Simulation summary

r²SCAN+SOC predicts that orthorhombic ScHfZrAl<sub>3</sub> [Imm2, No. 44] (remark: doubtful: it includes the strain energy of another functional's geometry) has an energy of mixing from ScZr2Al3 and ScHf2Al3 in the Imma structure of -0.005 meV/atom.